Calculated properties

| Formula | Symmetry | Method | Formation enthalpy [eV per atom] | experiment |
|---|---|---|---|---|
| Mn3Co4Ge | I4/mmm | r2SCAN | -0.19 | - |
| GaNbF6 | R-3 | r2SCAN | -2.94 | - |
| Li2PtAl | F-43m | r2SCAN | -0.73 | - |
| chalcopyrite zinc silicon diarsenide | I-42d | r2SCAN+rVV10 | -0.27 | formation enthalpy -92.9 kJ/mol |
| Mg2Ir5GeB2 | P4/mbm | r2SCAN | -0.55 | - |
| TiMnFe4 | F-43m | r2SCAN | -0.12 | - |
| Ca2CuAl4Ge2 | I4/mmm | r2SCAN | -0.43 | - |
| WFeB | Pnma | r2SCAN | -0.30 | - |
| KY3F10 | Fm-3m | r2SCAN | -4.30 | - |
| Pd13Au3 | Amm2 | r2SCAN | -0.03 | - |
| ZnAlAsS | R3m | r2SCAN | -0.80 | - |
| V5Se4 | I4/m | PBEsol | -0.71 | - |